Computed values

According to DFT-r2SCAN, tetragonal TiMnRu2 (P4/mmm) has an interband part of Im ε(ω) at a photon energy of 0.5 eV of 59, an interband part of Im ε(ω) at a photon energy of 0.75 eV of 35, an interband part of Im ε(ω) at a photon energy of 1 eV of 26, an interband part of Im ε(ω) at a photon energy of 1.25 eV of 28, an interband part of Im ε(ω) at a photon energy of 1.5 eV of 24 and an interband part of Im ε(ω) at a photon energy of 2 eV of 30.